Simulation summary

compound; space group; case; method; result
Ti2Nb5Mo; I4/mmm; (100) surface, 4.6 Å film; r2SCAN+D3(BJ)-ATM; average DOS within approximately ±0.2 eV of the Fermi level 1.336 states/eV per atom
Cl5Fr2MoO; I4mm; neutral Cl_i center, 36-atom cell, μi = μi(pure element); r2SCAN+rVV10; defect formation energy 1.19 eV
Cu2LiSe4Ta; P-42m; -; DD-PBE0; "theoretical max. energy gap near EF 2.663 eV; theoretical E_LUMO − E_HOMO 2.663 eV"
BaCu2Sr3; C2/m; (110)-oriented surface, d_slab = 4.2 Å; DFT (r2SCAN); "⟨dNN⟩ 2.815 Å; film thickness t from the outermost nuclear positions 3.318 Å; minimum nearest-neighbour distance 2.336 Å"